Within r2SCAN+D3(BJ), Nb₃SeS₈ (space group #12) is found to have a density of states N(E) averaged over approximately E_F ± 0.4 eV of 0.537 states/eV per atom.
In₃B₃As₂Sb₄ (space group #156) was studied in PBEsol, where its density of states N(E) averaged over approximately E_F ± 0.4 eV equals 0.294 states/eV per atom.
Zr3Sc3Ru2Rh4 (space group I4/mmm) was studied in r2SCAN, where its density of states N(E) averaged over approximately E_F ± 0.4 eV equals 0.469 states/eV per atom, its G_VRH equals 63.08 GPa, its polycrystalline Young's modulus (Hill) equals 168.0 GPa, its stiffness matrix element C11 equals 256.4 GPa, its stiffness matrix element C12 equals 131.3 GPa and its stiffness matrix element C13 equals 113.5 GPa.
Within HSE06, ordered SnSb₀.₅As₂.₅ (space group #42) is found to have a density of states N(E) averaged over approximately E_F ± 0.4 eV of 0.322 states/eV per atom and an ω_max(Γ) of the simulation cell of 225.8 cm⁻¹.
Mg4ZnCd3Hg4 (space group P-43m) was studied in r2SCAN+SOC, where its density of states N(E) averaged over approximately E_F ± 0.4 eV equals 0.369 states/eV per atom.
VZn₃ (space group #69) was studied in AM05, where its density of states N(E) averaged over approximately E_F ± 0.4 eV equals 0.742 states/eV per atom, its spin polarisation in the vicinity of the Fermi level equals 56.77 % and its highest spin moment of any atom equals 1.939 μ_B.
Within r2SCAN-L, Nb₅RuCN₅ (space group #156) is found to have a density of states N(E) averaged over approximately E_F ± 0.4 eV of 0.553 states/eV per atom.
Within r2SCAN-L, NbRu3 (space group R-3m) is found to have a density of states N(E) averaged over approximately E_F ± 0.4 eV of 1.152 states/eV per atom.
Within r2SCAN+SOC, HfScAu₈Zn₂ (space group #2) (at a pressure of 4.5 GPa) is found to have a density of states N(E) averaged over approximately E_F ± 0.4 eV of 0.319 states/eV per atom.
PtSn (space group #62) was studied in LDA, where its density of states N(E) averaged over approximately E_F ± 0.4 eV equals 0.284 states/eV per atom.
MnNiTe₄ (space group #10) was studied in HSE06, where its density of states N(E) averaged over approximately E_F ± 0.4 eV equals 0.347 states/eV per atom, its spin polarisation in the vicinity of the Fermi level equals 51.73 % and its highest spin moment of any atom equals 4.043 μ_B.
Within HISS, Mg₆Ga₃Si₂Ge (space group #5) (-1.6% isotropic strain within the (001) plane) is found to have a density of states N(E) averaged over approximately E_F ± 0.4 eV of 0.150 states/eV per atom, an E_strained − E_unstrained of 4.848 meV per atom and an average in-plane normal stress (+ tensile, − compressive) of -2.564 GPa.
Within vdW-DF3-opt2, GeTeSe (space group #156) is found to have a density of states N(E) averaged over approximately E_F ± 0.4 eV of 0.607 states/eV per atom.
Within LAK, YTiB₄ (space group #47) is found to have a density of states N(E) averaged over approximately E_F ± 0.4 eV of 0.220 states/eV per atom.
Within PBEsol, Au₃Sn₆BiSb₂ (space group #12) is found to have a density of states N(E) averaged over approximately E_F ± 0.4 eV of 0.469 states/eV per atom.
Within r2SCAN, Ca5NbO6 (space group C2/m) (remark: doubtful: a missing or small moment may come from starting with too little spin, or none) is found to have a density of states N(E) averaged over approximately E_F ± 0.4 eV of 0.507 states/eV per atom.
Within PBEsol, Fe₆Pt₄NiPd (space group #139) is found to have a density of states N(E) averaged over approximately E_F ± 0.4 eV of 0.768 states/eV per atom, a spin polarisation in the vicinity of the Fermi level of -37.19 %, a G_VRH of 105.8 GPa, a polycrystalline Young's modulus (Hill) of 274.1 GPa, an ω_max(Γ) of the simulation cell of 268.6 cm⁻¹ and a highest spin moment of any atom of 2.859 μ_B.
PdAuCuIn (space group #2) was studied in LDA, where its density of states N(E) averaged over approximately E_F ± 0.4 eV equals 0.338 states/eV per atom.
KRbF4 (space group Cmmm) was studied in r2SCAN+D3(BJ)-ATM (remark: doubtful: the average over energy may be far from the value at the Fermi level itself, and can even change the other way), where its density of states N(E) averaged over approximately E_F ± 0.4 eV equals 0.876 states/eV per atom.
Within HSE06, TiNbPd4 (space group Cmmm) is found to have a density of states N(E) averaged over approximately E_F ± 0.4 eV of 0.329 states/eV per atom and an ω_max(Γ) of the simulation cell of 241.8 cm⁻¹.
Within r2SCAN, MgCr₂O₅ (space group #63) is found to have a density of states N(E) averaged over approximately E_F ± 0.4 eV of 0.265 states/eV per atom, a spin polarisation in the vicinity of the Fermi level of 100 % and a highest spin moment of any atom of 1.686 μ_B.
Within r2SCAN+rVV10, MoCo3 (space group Pm-3m) is found to have a density of states N(E) averaged over approximately E_F ± 0.4 eV of 0.739 states/eV per atom, a spin polarisation in the vicinity of the Fermi level of 14.28 % and a highest spin moment of any atom of 0.519 μ_B.
Ti₃RuNiCu (space group #99) was studied in r2SCAN, where its density of states N(E) averaged over approximately E_F ± 0.4 eV equals 0.979 states/eV per atom and its ω_max(Γ) of the simulation cell equals 301.6 cm⁻¹.
NiMn (space group #59) was studied in LDA, where its density of states N(E) averaged over approximately E_F ± 0.4 eV equals 1.486 states/eV per atom.